Calculated properties

1. monoclinic gallium(III) oxide, Ni dopant on a Ga site, q = +1 defect at the Ga(oct) position: r2SCAN minimum nickel–oxygen separation r_min 1.88 angstrom, Ni–O stretching force constant for the nearest O atom 8.2 eV/Å², interatomic distance r between Ni and its 2nd–4th closest O atoms 1.90 angstrom, bond-stretching force constant between nickel and each of its 2nd to 4th closest oxygen atoms 7.3 eV/Å², interatomic distance r between Ni and its 5th–6th closest O atoms 1.94 angstrom, Ni–O stretching force constant for the 5th to 6th nearest O atoms 4.9 eV/Å²